Calculated properties

Compound & Case & Method & Remark & Result \\
\hline
clean Si(001)-2×1 with rebonded SB steps & reaction SiH2Cl2(g) → SiHCl2* + H* (dissociative adsorption) at the two atoms of the upper terrace's last dimer (bare Si and bare Si), 4.73 nm² cell & transition-state theory on RPBE//r²SCAN+rVV10 & r2SCAN+rVV10 missed its lab check on barriers; the steps were kept buckled, though a level form with spins is lower in some methods & lg(r/s⁻¹) per free surface site, gas → TS, 1 Torr, 400 °C -1.9; lg(r/s⁻¹) per free surface site, gas → TS, 1 Torr, 600 °C -1.1; lg(r/s⁻¹) per free surface site, gas → TS, 1 Torr, 800 °C -0.6; lg(r/s⁻¹) per free surface site, gas → TS, 1 Torr, 1000 °C -0.2 \\
amorphous SiO2 with 1.4 free OH per nm² & etch step (*O)3SiF + HF(g) → (*O)2SiF2 + *OH (HF breaking the Si-O back bond), at the Si that starts bonded to F at 1.58, O at 1.63, O at 1.63 and O at 1.65 Å, whose 1.65 Å bond breaks, 1.45 nm² cell & transition-state theory on r²SCAN+rVV10 & this method missed its lab check on barriers; one patch of a glass that a learned potential made; one site of one small amorphous model; other bonds change too; the surface is metastable, as it has a lower form & common logarithm of the rate in s⁻¹ per empty site for crossing the barrier from the gas at 1 Torr and 25 °C -8.3; common logarithm of the rate in s⁻¹ per empty site for crossing the barrier from the gas at 1 Torr and 250 °C -3.7; common logarithm of the rate in s⁻¹ per empty site for crossing the barrier from the gas at 1 Torr and 600 °C -1.2; log10 of the rate constant in s⁻¹ for passage from the adsorbed state through the TS at 25 °C -8.3; log10 of the rate constant in s⁻¹ for passage from the adsorbed state through the TS at 250 °C 0.5; log10 of the rate constant in s⁻¹ for passage from the adsorbed state through the TS at 600 °C 5.2 \\